Computed values

tetragonal AsNa$_2$O$_4$Tl in I-42m, tetragonal was studied in SevenNet-l3i5 (machine-learned potential), where its elastic constant C44 equals 17.37 GPa, its Poisson's ratio (Hill average) equals 0.340, its longitudinal speed of sound in a polycrystal equals 3.541 km/s, its transverse speed of sound in a polycrystal equals 1.744 km/s and its elastic Debye temperature equals 229.1 K.
tetragonal AlCrCu in I4mm, tetragonal was studied in MACE-MPA-0 (machine-learned potential) (remark: not the ground state; doubtful: it relaxed to a cell whose proportions differ from the given one's by over 8%), where its energy of formation equals 0.05 eV per atom.